a collision-limit estimate on r2SCAN-D4//PBE0-D3(BJ) gives the gas-phase reaction InCl3(OMe2) → InCl3 + Me2O (remark: not checked against measurements) a log10 of an upper bound on the high-pressure rate constant in s⁻¹ at 200 °C of 6.9, a log10 of an upper bound on the high-pressure rate constant in s⁻¹ at 300 °C of 8.8 and a log10 of an upper bound on the high-pressure rate constant in s⁻¹ at 400 °C of 10.1.
a collision-limit estimate on ωB97M(2)//PBE0-D3(BJ) gives the gas-phase reaction CuCp(PF3) → CuCp + PF3 (remark: not checked against measurements) a log10 of an upper bound on the high-pressure rate constant in s⁻¹ at 200 °C of -4.5, a log10 of an upper bound on the high-pressure rate constant in s⁻¹ at 300 °C of -0.3 and a log10 of an upper bound on the high-pressure rate constant in s⁻¹ at 400 °C of 2.5.
a collision-limit estimate on ωB97M-V//PBE0-D3(BJ) gives the gas-phase reaction Li(triaz) → Li + triaz (triaz: 1,3-diisopropyltriazenido) (remark: not checked against measurements; unsure, as CCSD(T) disagrees) a log10 of an upper bound on the high-pressure rate constant in s⁻¹ at 200 °C of -24.1, a log10 of an upper bound on the high-pressure rate constant in s⁻¹ at 300 °C of -16.9 and a log10 of an upper bound on the high-pressure rate constant in s⁻¹ at 400 °C of -11.9.
a collision-limit estimate on ωB97M-V//PBE0-D3(BJ) predicts that the gas-phase reaction Zr(SiMe3)4 → Zr(SiMe3)3 + SiMe3 (remark: not checked against measurements) has a log10 of an upper bound on the high-pressure rate constant in s⁻¹ at 200 °C of -6.3, a log10 of an upper bound on the high-pressure rate constant in s⁻¹ at 300 °C of -1.7 and a log10 of an upper bound on the high-pressure rate constant in s⁻¹ at 400 °C of 1.6.
a collision-limit estimate on PBE0-D3(BJ) predicts that the gas-phase reaction HfH(OMe)3 → HfH(OMe)2 + OMe (remark: not checked against measurements) has a log10 of an upper bound on the high-pressure rate constant in s⁻¹ at 200 °C of -35.5, a log10 of an upper bound on the high-pressure rate constant in s⁻¹ at 300 °C of -25.9 and a log10 of an upper bound on the high-pressure rate constant in s⁻¹ at 400 °C of -19.1.
a collision-limit estimate on ωB97M-V//PBE0-D3(BJ) predicts that the gas-phase reaction Fe(allyl)2 → Fe(allyl) + allyl (remark: not checked against measurements; unsure, as CCSD(T) disagrees; a ground state's spin is unsure) has a log10 of an upper bound on the high-pressure rate constant in s⁻¹ at 200 °C of -14.4, a log10 of an upper bound on the high-pressure rate constant in s⁻¹ at 300 °C of -8.4 and a log10 of an upper bound on the high-pressure rate constant in s⁻¹ at 400 °C of -4.2.
a collision-limit estimate on ωB97M-V//PBE0-D3(BJ) predicts that the gas-phase reaction GaF3(PH3) → GaF3 + PH3 (remark: not checked against measurements) has a log10 of an upper bound on the high-pressure rate constant in s⁻¹ at 200 °C of 7.9, a log10 of an upper bound on the high-pressure rate constant in s⁻¹ at 300 °C of 9.5 and a log10 of an upper bound on the high-pressure rate constant in s⁻¹ at 400 °C of 10.6.
a collision-limit estimate on PBE0-D3(BJ) predicts that the gas-phase reaction PH2(NCO) → PH2 + NCO (remark: not checked against measurements) has a log10 of an upper bound on the high-pressure rate constant in s⁻¹ at 200 °C of -20.6, a log10 of an upper bound on the high-pressure rate constant in s⁻¹ at 300 °C of -13.9 and a log10 of an upper bound on the high-pressure rate constant in s⁻¹ at 400 °C of -9.1.
a collision-limit estimate on ωB97M(2)//PBE0-D3(BJ) predicts that the gas-phase reaction GaH2(SiMe3) → GaH2 + SiMe3 (remark: not checked against measurements) has a log10 of an upper bound on the high-pressure rate constant in s⁻¹ at 200 °C of -14.5, a log10 of an upper bound on the high-pressure rate constant in s⁻¹ at 300 °C of -8.9 and a log10 of an upper bound on the high-pressure rate constant in s⁻¹ at 400 °C of -5.0.
a collision-limit estimate on ωB97M-V//PBE0-D3(BJ) predicts that the gas-phase reaction Li(allyl) → Li + allyl (remark: not checked against measurements) has a log10 of an upper bound on the high-pressure rate constant in s⁻¹ at 200 °C of -7.7, a log10 of an upper bound on the high-pressure rate constant in s⁻¹ at 300 °C of -3.5 and a log10 of an upper bound on the high-pressure rate constant in s⁻¹ at 400 °C of -0.6.
a collision-limit estimate on ωB97M-V//PBE0-D3(BJ) gives the gas-phase reaction Pt(PF3)2 → Pt(PF3) + PF3 (remark: not checked against measurements) a log10 of an upper bound on the high-pressure rate constant in s⁻¹ at 200 °C of -1.4, a log10 of an upper bound on the high-pressure rate constant in s⁻¹ at 300 °C of 1.9 and a log10 of an upper bound on the high-pressure rate constant in s⁻¹ at 400 °C of 4.3.
a collision-limit estimate on ωB97M(2)//PBE0-D3(BJ) predicts that the gas-phase reaction NbCl4 → NbCl3 + Cl (remark: not checked against measurements) has a log10 of an upper bound on the high-pressure rate constant in s⁻¹ at 200 °C of -26.8, a log10 of an upper bound on the high-pressure rate constant in s⁻¹ at 300 °C of -19.1 and a log10 of an upper bound on the high-pressure rate constant in s⁻¹ at 400 °C of -13.7.